Ca2PbSnO6 (space group P21/c) | GGA-PBEsol | mean electron effective mass 0.47 m_e
SrCaS2O8 (space group R-3) | SevenNet-0 (machine-learned potential) | elastic constant C44 31.71 GPa | Poisson's ratio (Hill average) 0.308 | longitudinal speed of sound in a polycrystal 5.008 km/s | transverse speed of sound in a polycrystal 2.640 km/s | elastic Debye temperature 370.1 K
1T-VSe2 (space group P-3m1), -2% uniaxial strain along [0001] | r²SCAN+D3(BJ) | lowest optical phonon at the zone centre (negative if imaginary) 126.2 cm⁻¹
RaNaSF (space group P4/nmm) | HISS | mean electron effective mass 0.32 m_e
MgTi2C (space group P63/mmc) | HSE06 | density of states within about 0.2 eV of the Fermi level 0.467 states/eV per atom
A15 Mo3Sn (space group Pm-3n), +1.6% biaxial strain in the (110) plane | HSE06 | computed band gap 0.00 eV
InAlSb2 (space group P-4m2), -1% biaxial strain in the (001) plane | PBEsol+SOC | volume 31.5 Å³/atom
Ti3Ru4Ir (space group R-3m) | GGA-PBEsol | lowest optical phonon at the zone centre (negative if imaginary) 106.6 cm⁻¹